Q: What does ωB97M-V//ωB97X-D3(BJ) give for gaseous ZrMeF3 (name: trifluoro(methyl)zirconium)?
A: The C 2p contribution to the hole orbital after ionisation without geometry relaxation is 69 %, the Zr 4d contribution to the hole orbital after ionisation without geometry relaxation is 15 %, the H 1s contribution to the hole orbital after ionisation without geometry relaxation is 4 % and the rms radius of the orbital vacated by ionization without geometry relaxation is 1.4 Å.

Q: What does RPBE give for Ag cluster with 5 atoms on Mo(110) (before reaction with the surface) (remark: the same calculation in r2SCAN+rVV10 missed its lab check)?
A: The energy of the heaped or upright form less the flat-lying form is 0.78 eV.

Task: estimate the r²SCAN-D4//ωB97X-D3(BJ) result for the gas-phase dissociation BH3(NMe3) → BH2(NMe3) + H (remark: not checked against measurements).
Answer: bond dissociation energy at 0 K 4.11 eV

Task: estimate the TASK on r²SCAN+rVV10 geometries result for an MFM capacitor at V = 0 (film: Pca21 Hf₀.₅Zr₀.₅O₂ (001), both electrodes: W (111)) (single-domain ordered-alloy slab with 8 cation planes, bcc tungsten strained to fit it, atomically abrupt interfaces, polarization measured from the cubic fluorite structure) (remark: not checked against measurements; the electrode is strained by up to 6.7%).
Answer: internal electric field along the film normal (positive along the polarization) 4.1 MV/cm

Task: estimate the r²SCAN result for an O atom (bonded to 2 In, 1 Ga and 1 Zn; 3.96 Å from the defect) at interstitial H (charge -1; as H on metal; nearest metals Zn at 1.7 Å, Zn at 1.8 Å, In at 2.1 Å, In at 3.1 Å and In at 3.3 Å) in amorphous In-Ga-Zn oxide (In:Ga:Zn = 2:1:1) (remark: such values missed their lab check; a learned potential made the glass; usually not the lowest form at this charge).
Answer: NQCC C_Q for ¹⁷O 3.85 MHz and η_Q 0.89

Task: estimate the HSE result for strontium at the aluminum position in wurtzite AlN (most stable geometry for each charge state) (remark: not checked against measurements).
Answer: minimum principal component of the elastic dipole tensor for q = 0 (positive = expansive) 18.4 eV, second-largest principal component of the elastic dipole tensor for charge state 0 (positive if the defect expands the lattice) 21.6 eV and highest principal component of the elastic dipole tensor, P_max (charge state 0, positive for expansion of the host) 24.3 eV

Q: What does r²SCAN give for a free-standing 0.62 nm thick (111) film of Cu (space group Fm-3m) (3 atomic layers, 300 K, current along [1-21]) (remark: not checked against measurements)?
A: The ballistic electrical conductance per unit transverse length is 9.52 G₀/nm, the ballistic conductance per unit cross-sectional area is 1.19 ×10¹⁵ S/m², the ballistic conductance per unit area relative to bulk is 1.06 and the fraction of bulk conductivity at the same constant scattering time is 1.04.

Q: What does PBE0-D3(BJ)/SMD//B3LYP-D4 give for the reaction of liquid water with Si(GeH₃)(SiH₃)(OH)-H (a cluster model of SiGe) that breaks the Si-H bond (+3 explicit H2O, pure H2O, direct, no adduct) (remark: this method missed its lab check)?
A: The largest free energy barrier at 25 °C measured from the reactants or any preceding minimum is 97.7 kJ/mol and the decadic logarithm of the Eyring–Polanyi rate per bond in s⁻¹ at 25 °C in neat water is -4.3.

Task: estimate the LAK on r²SCAN geometries result for heavily doped Si (Fd-3m) with Ga substituting for 1.85% of the host atoms (9.2×10²⁰ cm⁻³) (periodically repeated neutral dopants, lattice constants fixed at the undoped r2SCAN values, no SOC) (remark: not checked against measurements).
Answer: no. of itinerant holes per dopant atom 1

Task: estimate the r²SCAN molecular dynamics result for a recoiling O atom in HfO2 (monoclinic baddeleyite structure, axes a < b < c, β = 99°, bonded to 3 Hf, 192-atom cell at 0 K, kicked along [0.79 -1 0.68], 33° from pointing at a bonded neighbour, on a line that passes 1.0 Å from the O atom 2.6 Å ahead, one trajectory after a recoil of 29.7 eV).
Answer: displacement of the primary knock-on atom from its lattice site at 314.62 fs 4.99 Å and displacement of the primary knock-on atom from its lattice site at 468.37 fs 4.92 Å

Task: estimate the r²SCAN result for the 13 non-hydroxyl O atoms (those within 4 Å of the defect) at interstitial H (charge +1; as a hydroxyl; nearest metals Zn at 2.5 Å, Ga at 2.7 Å, In at 2.8 Å, Zn at 2.9 Å and Zn at 3.0 Å) in low-density amorphous structure of InGaZnO₄ at 5.53 grams per cubic centimetre (remark: not checked against measurements; a learned potential made the glass; without the cell's charged background, about 0.2 eV higher per unit of positive charge).
Answer: initial-state contribution to the mean oxygen 1s binding-energy shift from the same atoms in the absence of the defect 0.14 eV

Q: What does DFT-LDA give for wurtzite Ga0.75Sc0.25N with La on 2.08% of the cation sites (stress-free, one quasi-random Ga35Sc12LaN48 cell, single domain) (remark: not checked against measurements)?
A: The piezoelectric constant e33 is 1.66 C/m2, the piezoelectric constant e31 is -0.55 C/m2, the piezoelectric constant e15 is -0.34 C/m2 and the effective piezoelectric stress coefficient e31,f of a clamped film is -1.34 C/m2.

Q: What does GGA-PBEsol give for the amorphous phase of Rh₃₅Si₆₅ (quenched from the melt) (remark: a learned potential made the glass)?
A: The closest Rh···Rh contact is 2.69 Å, the smallest distance between rhodium and silicon atoms is 2.25 Å and the closest Si···Si contact is 2.29 Å.

Q: What does HSE06 on r²SCAN geometries give for an O atom (bonded to 2 In, 1 Ga and 1 Zn at 1.92 to 2.31 Å) in non-crystalline In–Ga–Zn oxide with [In]:[Ga]:[Zn] = 3:1:2 (non-defective cell, melt-quench realization 4) (remark: such values missed their lab check; a learned potential made the glass; the sign means little, as η is near 1)?
A: The NQCC C_Q for ¹⁷O is 2.70 MHz.

Q: What does rev-vdW-DF2 give for AlHF₂(a) → AlHF(a) + F(a) on the Al-terminated (110) face of Al₃Ti (remark: this method puts whole depositions too far uphill)?
A: The ΔE_rxn (species adsorbed separately) is 0.47 eV.

Q: What does ωB97X-D3(BJ) give for gaseous ZrH2⁻ (doublet, anion of: zirconium dihydride)?
A: The q_Hirshfeld(Zr) is -0.45 e, the charge on each hydrogen atom by Hirshfeld partitioning is -0.27 e, the Hirshfeld spin population on the Zr atom is 1.00 and the Hirshfeld spin on each H is 0.00.

Task: estimate the r²SCAN+rVV10//rev-vdW-DF2 result for the N₂H₄ + F → NH₂NH + HF reaction with all species adsorbed on Ru(0001) (remark: the same calculation in rev-vdW-DF2 missed its lab check; a lower minimum lies just before the saddle).
Answer: activation energy relative to the separately adsorbed reactants 0.55 eV

Q: What does HSE06-D3(BJ)//r²SCAN+rVV10 give for the etch reaction ZnF2(s) + HCl(g) → ZnFCl(g) + HF(g) of solid ZnF₂ (space group P42/mnm) (remark: only r2SCAN+rVV10 has a lab check's verdict)?
A: The total reaction energy per atom removed is 1.85 eV.

Task: estimate the ωB97M-V without VV10//ωB97X-D3(BJ) result for gaseous GaMe2(iPr) (name: isopropyldimethylgallium).
Answer: permanent dipole moment 0.17 D

Q: What does r²SCAN give for an O atom (bonded to 1 In and 3 Zn; 3.61 Å from the defect) at interstitial H (charge -1; as a hydroxyl; nearest metals Zn at 2.5 Å, Zn at 2.6 Å, In at 2.6 Å, In at 2.6 Å and In at 2.8 Å) in amorphous In-Zn-O with In:Zn = 2:1 (remark: such values missed their lab check; a learned potential made the glass; it may ionize in a larger cell; metals trap two of the electrons, and in HSE06 such forms are almost never as stable as charge +1; includes a lasting rearrangement of the glass; the sign means little, as η is near 1)?
A: The NQCC C_Q for ¹⁷O is 1.73 MHz and the η_Q is 0.96.

Q: What does RPBE ΔSCF on r²SCAN+rVV10 geometries give for a surface Al atom (bonded to 6 Ni and 4 Al, and to O and C of the adsorbate; 0.1 Å above the adsorbate-free surface's top heavy atom) beside reacted Cr(CO)6 (split into C5CrO5 (on Al and Ni) and CO (on Ni)) on bare NiAl(110) (coverage 1.08 per nm²) (remark: its lab check passed, but had no case like this; other products may be lower)?
A: The aluminum 2p3/2 core-electron binding energy shift (ΔCEBE) from the same level in the substrate is 0.55 eV.

Q: What does r²SCAN+rVV10 give for one Ni atom on free-standing pristine monolayer h-BN (remark: not checked against measurements)?
A: The through-plane migration barrier across the sheet from the landing site is 5.18 eV.

Task: estimate the DD-PBE0 on HSE06 geometries result for interstitial O next to interstitial O in β-Ga2O3 (space group C2/m) (charge -1, spin 1/2, about Ci symmetry, nucleus: Ga with 4 O at 1.84 to 1.88 Å, 2.48 Å from the atom with the most spin, mean of 2 alike) (remark: this charge is never the stable one; the isotropic part lacks core polarization).
Answer: isotropic hf interaction constant a of ⁶⁹Ga -10.0 MHz and ⁶⁹Ga anisotropic hyperfine parameter b (A∥ = a + 2b) 0.87 MHz

Task: estimate the r²SCAN ΔSCF result for an O atom (neighbours Ga at 1.87 Å (which has 5 O), Ga at 1.92 Å (3 O), Zn at 1.93 Å (4 O); 3.07 Å from the defect) at an O vacancy (charge 0; the missing O was bonded to 3 Ga; nearest metals Ga at 1.6 Å, Ga at 1.7 Å, Ga at 2.4 Å, Ga at 2.8 Å and Zn at 3.1 Å) in amorphous Ga-Zn-O with Ga:Zn = 2:1 (remark: not checked against measurements; a learned potential made the glass; includes a lasting rearrangement of the glass).
Answer: E_B(O 1s) − ⟨E_B(O 1s, defect-free film)⟩ -1.14 eV

Q: What does r²SCAN-D4//ωB97X-D3(BJ) give for the gas-phase dissociative ionization e⁻ + Si(NH2)(OMe) → Si(OMe) + NH2⁺ + 2 e⁻ (remark: not checked against measurements)?
A: The thermodynamic threshold energy at 0 K is 15.34 eV.

Q: What does r²SCAN give for hydrogen interstitial (H_i) in amorphous In-Zn oxide with In:Zn = 1:1 (charge -1, H coordinated to In at 1.80 Å, nearest-neighbour O of H at 2.47 Å) (remark: a learned potential made the glass; this method's wavenumbers just missed their lab check)?
A: The maximum harmonic vibrational wavenumber of H is 1536 cm-1 and the Bader net charge on hydrogen is -0.42 e.

Task: estimate the r²SCAN+rVV10 result for a shorted MIM structure with nickel-terminated NiAl(001) plates and a (001)-oriented P4mm KNbO₃ insulator (17-cation-layer film, NbO₂ termination, CsCl-structured NiAl strained to the film lattice, abrupt monodomain model) (remark: not checked against measurements; sensitive to the k-mesh; carriers spilled into the film in r2SCAN+rVV10, so barriers and fields reflect a pinned band edge, not the interface).
Answer: electric displacement field (D) at the film midplane 30.0 μC cm⁻²

Task: estimate the GGA-PBEsol result for Si substituting for Co at the coincidence interface of B20 CoSi(001) with bcc Ta(110) (1.15 nm² per antisite atom, 6:15 coincidence of surface unit cells, 1° in-plane rotation, strain in Ta of 2.7% and -3.2%) (remark: not checked against measurements; an idealized interface, with no sites tried inside the Ta; the interface was relaxed in a higher electronic state).
Answer: energy of the solute at its most stable segregation site minus that on a substitutional site in bulk CoSi -2.31 eV

Q: What does HSE06 on r²SCAN geometries give for an O atom (bonded to 1 In, 1 Ga and 1 Zn; 2.56 Å from the defect) at interstitial H (charge -1; as H on metal; nearest metals In at 1.8 Å, In at 1.9 Å, Ga at 2.7 Å, Ga at 3.2 Å and In at 3.4 Å) in amorphous In-Ga-Zn oxide (In:Ga:Zn = 2:2:1) (remark: such values missed their lab check; a learned potential made the glass; usually not the lowest form at this charge)?
A: The NQCC C_Q for ¹⁷O is 5.97 MHz.

Q: What does ωB97X-D3(BJ) give for gaseous Ta(NEt)Cl3⁺ (doublet, cation of: trichloro(ethylimido)tantalum)?
A: The energy of zero-point vibrations is 1.973 eV.

Task: estimate the HSE06 (partly with r²SCAN force constants) + T-matrix and Boltzmann transport result for carbon at the antimony position in AlSb (space group No. 216) (charge state -1, free-carrier scattering neglected) (remark: the same calculation in r2SCAN missed its lab check on dopants that give free carriers; the defect's scattering is probably a little low).
Answer: phonon thermal conductivity at 300 K and a defect density of 1 × 10¹⁷ cm⁻³ 68.2 W/(m·K), phonon thermal conductivity at 300 K and a defect density of 1 × 10¹⁸ cm⁻³ 65.4 W/(m·K), 300 K lattice thermal conductivity at a defect density of 1E19 cm-3 51.0 W/(m·K), κ_ph (T = 300 K, N_def = 1 × 10²⁰ cm⁻³) 26.4 W/(m·K) and κ_lat(300 K) at a defect concentration of 1×10²¹ cm⁻³ 9.86 W/(m·K)

Task: estimate the r²SCAN+rVV10 with PBEsol's Born charges and ε∞ result for anatase-phase TiO₂ ((100) film at -2% biaxial strain, space group Imma, the ideal anatase cell's axes, single domain at 0 K and fixed strain) (remark: this method missed its lab check).
Answer: ⟨ε_s⟩ 47.2, static k value in the film thickness direction 75.3, total (electronic + ionic) dielectric constant along a 75.3, ε_b(0) 41.5 and static ε_r along c 24.8